First-principles data

formula & symmetry & case & theory & remark & result \\
\hline
wurtzite ZnO & P63mc & Ag on Zn's site next to Si on Zn's site, charge +2, spin 1/2, about C1 symmetry, nucleus: Zn with 4 O at 1.96 to 2.02 Å, 2.95 Å from the atom with the most spin & PBEsol on HSE06 geometries & the isotropic part lacks core polarization & isotropic part of the zinc-67 hyperfine coupling -4.47 MHz; b(⁶⁷Zn) (hyperfine convention A∥ = a + 2b) -1.36 MHz \\
Al(N(CH3)2)3 adsorbed on Al/Ni-terminated NiAl(110) precovered with 3.0 (EtCp) per nm² & - & slab cell with a surface area of 1.64 nm² & rev-vdW-DF2 & this method missed its lab check on clean surfaces; it may split as it lands & binding energy to the surface (negative if bound) -0.91 eV \\
WOCl4* dissociation into WCl4* and O* on the Si-terminated (112) surface of tetragonal WSi2 with 18.5 preadsorbed W atoms per nm² & - & slab cell with a surface area of 1.24 nm² & harmonic transition-state theory on RPBE//rev-vdW-DF2 & the barrier may be far too high, as the path may not begin at the reactant's lowest pose; the saddle has no imaginary mode on a rigid slab; the layer is metastable; may be too fast, as any rise to the separated fragments isn't counted; further bonds break past the saddle & log10 of the reaction probability per incident gas molecule at 300 °C 0.0 \\
amorphous GeSe2 & - & one CO molecule, at one cell's lowest site, centred 3.63 Å from the nearest atom of the undisturbed glass, closest contact C to Se 3.45 Å, at rest & r²SCAN+rVV10 & a learned potential made the glass & rigid-host harmonic ω_max of the guest 2160 cm^-1; rigid-host harmonic frequency ω of guest mode 2 (in descending order of frequency) 120 cm^-1; 3rd highest harmonic frequency of the guest (host atoms fixed) 100 cm^-1; harmonic wavenumber ν̃ of the 4th highest guest mode in a rigid glass matrix 80 cm^-1; harmonic wavenumber ν̃ of the 5th highest guest mode in a rigid glass matrix 70 cm^-1; harmonic wavenumber ν̃ of the 6th highest guest mode in a rigid glass matrix 50 cm^-1 \\
monoanion [Co(C10H13N2O8)(H2O)]⁻ in water solution & - & distorted octahedral, quartet, ligand bound by 2 amine N and 3 carboxyl O, protonated at carboxyl O; ligand, in any protonation state: ethylenediaminetetraacetate & ωB97M-V/SMD//B3LYP-D4 with no outer waters & - & IAO net charge q(Co) 1.36 e; intrinsic atomic orbital charge on the ethylenediaminetetraacetate ligand -2.39 e; intrinsic atomic orbital (IAO) charge of the aqua ligand 0.03 e; intrinsic atomic orbital (IAO) charge of the most positive hydrogen 0.435 e; electron spin population at the cobalt centre 2.76 \\
bare (010) face of beta-Ga2O3 & - & C atom (bonded to 3 H and Si; one of 3 alike) of intact adsorbed SiMe3(NMe2), coverage = 0.73/nm2 & HSE06 ΔSCF on r²SCAN+rVV10 geometries & not checked against measurements; the surface is metastable, as it has a lower form & C 1s CLS (reference: C bonded to 3 H and 1 Si in gaseous TMSDMA) 0.44 eV \\
clean (110) surface of tungsten & - & C atom (bonded to 2 H, C and Si) of intact adsorbed Si(nPr)Cl3, coverage = 0.88/nm2 & RPBE ΔSCF on r²SCAN+rVV10 geometries & its lab check passed, but had no case like this; at best metastable, as a reacted form is lower & BE(C 1s) relative to the Fermi edge with single-line experimental calibration 284.73 eV \\
normal spinel Al2MgO4 & - & Sc atom occupying a Mg lattice site, under the most favourable growth conditions for the dopant, Δμ_Sc = -1.53 eV and Δμ_Mg = -0.82 eV relative to the elemental phases & r²SCAN with HSE06 band edges & not checked against measurements & formation energy at the VBM for charge state +1 -4.18 eV; formation energy (EF = Eg/2) -0.59 eV \\
InGaZnO4 in non-crystalline form & - & reaction Ga-O + H2O → Ga-OH + H-O of one molecule with one Ga-O bond, at a representative 1.84 Å Ga–O bond, with the attacked Ga coordinated by 4 O, and the leaving O by 2 Ga and 1 Zn at 115° and 122° to that bond & r²SCAN on r²SCAN+rVV10 geometries & the same calculation in r2SCAN+rVV10 missed its lab check on reaction energies; a learned potential made the glass; other bonds change too; the search is unsure in glasses with a metal; the attacked bond doesn't fully break & energy of the product minus that of the free molecule plus the empty glass 1.05 eV \\
amorphous In-Ga-Zn oxide (In:Ga:Zn = 5:1:3) & - & O atom (neighbours Ga at 1.88 Å (which has 4 O), Zn at 1.89 Å (3 O), Zn at 1.93 Å (4 O); 2.51 Å from the defect) at an O vacancy holding one H (charge -1; as H on metal; the missing O was bonded to 2 In and 2 Zn; nearest metals In at 1.7 Å, In at 2.0 Å, Zn at 2.3 Å, Zn at 2.9 Å and Ga at 3.6 Å) & r2SCAN & such values missed their lab check; a learned potential made the glass; it may ionize in a larger cell; metals trap two of the electrons, and in HSE06 such forms are almost never as stable as charge +1 & ¹⁷O QCC (C_Q) 5.00 MHz; electric field gradient asymmetry parameter 0.65 \\
SiCl2N(CH3)2* → SiClN(CH3)2* + Cl* on the Sc/Si-terminated ScSi(010) surface (lattice constants c < a < b) & - & - & RPBE//rev-vdW-DF2 & not checked against measurements & reaction energy for separately adsorbed reactants and products -0.61 eV \\
tetragonal TiSrO3 & - & Ni atom occupying a Ti lattice site, charge -1, spin 1/2, about C1 symmetry, nucleus: Ti with 6 O at 1.84 to 2.04 Å, 3.88 Å from the atom with the most spin, mean of 2 alike & PBEsol on HSE06 geometries & some of the distortion may be the host's own & spin density integrated over the atom's Voronoi cell 0.020 electrons \\
vertically stacked bilayer of HfSSe over SnS2 (HfSSe ordered Se-Hf-S from below) at the midway point between AbC AcB and AbC BaC stacking & - & stacking listed bottom to top, anions in uppercase, layers strained to a common in-plane lattice constant & optB86b-vdW & not checked against measurements & potential step (top vacuum minus bottom vacuum) 38.1 mV \\
planar-constrained layered-hexagonal Al0.75Sc0.25N with charge-balancing vacancies at 2.08% of cation sites and 2.08% of N sites & - & zero external stress, random alloy modelled by one Al35Sc12N47 SQS & r2SCAN & - & a 3.396 Å; c-axis lattice constant 4.273 Å \\
alpha-GaN & - & pair made of a F atom occupying a N lattice site and an In atom occupying a Ga lattice site, charge +1, spin 1/2, about Cs symmetry, nucleus: Ga with 3 N at 1.90 to 1.91 Å and 1 F at 2.10 Å, 3.33 Å from the atom with the most spin, mean of 2 alike & r²SCAN on HSE06 geometries & this charge is never the stable one; the isotropic part lacks core polarization; in a test radical the isotropic part was over 25% off the all-electron value & ⁶⁹Ga isotropic hyperfine coupling 60.9 MHz; anisotropic part (A∥ − a_iso)/2 of the ⁶⁹Ga hyperfine interaction 10.4 MHz \\
aqueous OH⁻ cleaving the Si-Si bond of SiH(OH)-SiH2 in the ring SiH(OH)(SiH2)5 (amorphous Si, cluster model) & - & with 3 extra explicit water molecules and 1 M etchant, via an associative route & ωB97M-V/SMD//B3LYP-D4 & this method missed its lab check & ΔEel(separated reactants → reactant complex) -85.9 kJ/mol; ΔE‡_el (separated reactants → TS1, Si-O bond formation) -38.3 kJ/mol; ΔE_elec of the first intermediate (adduct) vs. separated reactants -71.5 kJ/mol; E_elec of the Si–Si cleavage transition state TS2 relative to the sum of the isolated reactant energies -67.2 kJ/mol; electronic energy change from the isolated reactants to the second intermediate (bond cleaved, center bearing a new group) -92.1 kJ/mol; electronic energy of the hydrogen-transfer transition state (TS3) referenced to the infinitely separated reactants -68.4 kJ/mol \\
cubic SrTiO3 (Pm-3m) doped with Si on 3.7% of the Ti sites (6.2×10²⁰ cm⁻³) & - & regularly spaced neutral dopants, constrained to the pristine r2SCAN cell, no SO coupling & LAK on r²SCAN geometries & not checked against measurements & free-carrier-to-dopant ratio n_free/N_dop (carriers in host bands) 0.00 \\
zinc-blende GaP & No. 216 & Ir atom occupying a Ga lattice site, μ_tot(q = 0) = 0 μB, μ_tot(q = -1) = 1 μB, q = -1 in a metastable atomic configuration & r2SCAN & the spin is unsure & mass-weighted structural difference ΔQ = (Σ mi ΔR_i²)^½ between charge states 0 and -1 2.54 amu^½ Å; maximum ionic displacement between the 0 and -1 charge states 0.11 Å \\
clean (111) surface of copper & - & Si atom (bonded to O and 3 C) of intact adsorbed SiMe3(OH), coverage = 1.14/nm2 & PBEsol ΔSCF on r²SCAN+rVV10 geometries & not checked against measurements; the hole is probably overscreened in this small cell & core-level Si 2p3/2 binding-energy shift (relative to Si bonded to O and 3 C in gaseous SiMe3(OH), after adding the adsorbate-free surface's work function) -0.35 eV \\
4H-SiC & - & Tc atom occupying a Si lattice site, 4H polytype, charge 0, spin 1/2, on the quasi-cubic site of Si, about C1 symmetry, nucleus: Si with 4 C at 1.88 to 1.89 Å, 3.09 Å from the atom with the most spin, mean of 2 alike & r²SCAN on HSE06 geometries & - & spin density integrated over the atom's Voronoi cell 0.017 electrons \\
clean (0001) surface of ruthenium & - & band of the umbrella of CH3 bonded to C (2 modes per cell) at the reacting site after the step ZnEt2 → ZnEt* + Et*, 1.0 nm² per periodic cell & r²SCAN+rVV10 & such values missed their lab check in r2SCAN+rVV10; the product may have lower forms & intensity-weighted mean harmonic frequency 1390 cm^-1 \\
HfSiO4 in non-crystalline form & - & reaction Hf-O + HBr → Hf-Br + H-O of one molecule with one Hf-O bond, for one 1.95 Å bond taken because it yields a low product, in the glass alone before the molecule comes, the attacked Hf being bonded to 6 O and the leaving O to 2 Hf at an angle of 107° to that bond & r²SCAN+rVV10 & a learned potential made the glass & q_Bader(attacked Hf) 2.58 e; net Bader charge on the departing O -1.21 e \\
cubic ordered Ga0.75Al0.25P & No. 215 & As in an interstitial position, ordered phase of the alloy & r2SCAN & - & Q_Bader(As), q = -1 -0.79 e \\
gas-phase protolysis Rh(C2H4)2Cp + HBr → Rh(C2H4)2Br + CpH & - & - & r²SCAN-D4//ωB97X-D3(BJ) & the same calculation in ωB97M-V missed its lab check on transition metals' reaction enthalpies & 298 K reaction enthalpy 72.0 kJ/mol \\
quartz (SiO2) & No. 154 & pair made of a Sn atom occupying a Si lattice site and a Sn atom occupying a Si lattice site, charge -1, spin 1/2, about C1 symmetry, nucleus: Sn with 4 O at 1.94 to 2.03 Å, part of the defect, 2.03 Å from the atom with the most spin & HSE06 & a lower, rearranged state exists & spin density integrated over the atom's Voronoi cell 0.237 electrons; site-projected net spin of s character (PAW sphere) 0.101 electrons; atomic p spin population ρp (PAW sphere) 0.041 electrons; atomic d spin population ρd (PAW sphere) 0.026 electrons; f-electron spin density integrated over the atomic PAW sphere 0.015 electrons \\
NH2/H-terminated Si(100)-(2×1) (one of each per dimer, all NH2 on the same side of the dimer row) & - & band of the C-H stretch of CH2 bonded to C and N (the higher in wavenumber of 2 such; 3 modes per cell) at the reacting site after the step N-H* + Hf(NEtMe)4 → N-Hf(NEtMe)3* + HNEtMe, 1.2 nm² per periodic cell & rev-vdW-DF2 & the product may have lower forms & average interatomic distance in the bonds that stretch 1.107 Å \\
adsorbate-free GaAs(111)A in its (2×2) phase & - & reaction Sb(CH3)3(g) → Sb(CH3)2* + CH3* (dissociative adsorption; Sb(CH3)2 goes to the Ga atom and CH3 to the As atom) at two bonded surface atoms (bare Ga and bare As), in-plane supercell area 1.66 nm² & r²SCAN+rVV10 & not checked against measurements & adsorption energy prior to reaction, negative for binding -0.81 eV; energy of reaction, from isolated reactants to product -0.24 eV \\
cubic AlOs & No. 221 & freestanding 1.95-nm-thick (100)-oriented thin film, conduction along [010] at 300 K, 13 layers of atoms, each face ending in aluminum & RPBE on rescaled r²SCAN geometries & not checked against measurements & Sharvin conductance per unit width with EF shifted by -0.2 eV 28.2 G₀/nm; Sharvin conductance per unit width with EF shifted by -0.1 eV 27.4 G₀/nm; Sharvin conductance per unit width with EF shifted by +0.1 eV 23.3 G₀/nm; Sharvin conductance per unit width with EF shifted by +0.2 eV 20.5 G₀/nm \\
adlayer of NiCp on Al-terminated Ni2Al3(10-11) & - & slab cell with a surface area of 1.93 nm² & rev-vdW-DF2 & not checked against measurements & average formation energy per adsorbate at a coverage of 3.6 nm⁻², relative to bulk Ni and gas-phase CH4 and H2 4.08 eV; average formation energy per adsorbate at a coverage of 4.7 nm⁻², relative to bulk Ni and gas-phase CH4 and H2 4.70 eV \\
reaction of HCl with Zn(OH)(H2O)2–SH (model compound for ZnS) that cleaves the Zn–S linkage in aqueous solution & - & 3 extra explicit H2O, [preassociated etchant] = 1 M, via initial coordination of the entering group to the metal & r²SCAN-D4/SMD//B3LYP-D4 & this method missed its lab check; includes the metal's uptake of water; the metal may hold too few waters & ΔG of the reactant complex vs. separated reactants (25 °C) -61.9 kJ/mol; ΔG_TS1 relative to the sum of the isolated reactants (Zn–Cl bond making, T = 25 °C) -42.5 kJ/mol; Gibbs free energy change from the separated reactants to the bond-intact intermediate bearing a new non-water ligand on the metal center at 25 °C -75.6 kJ/mol; ΔG_TS2 relative to the free reactants (Zn-S breaking, T = 25 °C) -12.2 kJ/mol; product-complex free energy at 25 °C, referenced to the free reactants -32.9 kJ/mol \\
wurtzite CaO with 2 Be for Ca in 16 formula units & - & one quasi-random cell, stress-free, space group P-1 & r²SCAN+rVV10 & not checked against measurements; the wurtzite cell's phonons weren't tested & mean bond distance around Ca 2.311 Å; CN_eff(Ca) 4.9; mean bond distance around Be 1.582 Å; CN_eff(Be) 2.9 \\
unsupported (0001) film of hexagonal (P-3m1) La2O3, 4 cation layers thick & - & indexing cell 3.9 × 3.9 × 6.1 Å, surface cell 2×2, HF coverage per face: 5 per 53 Å² & r²SCAN on r²SCAN+rVV10 geometries & not checked against measurements; the film left that phase as it relaxed, and what it became depends on the search; the phase may yet survive in DFT & surface excess energy per unit area relative to the parent crystal and gaseous HF at 0 K, averaged over both sides -2.257 J/m2; energy relative to bulk hexagonal (P-3m1) phase and free HF at 0 K -940.8 meV per cation; ΔE per adsorbed HF with respect to the clean film (negative when adsorption is favored) -2.033 eV \\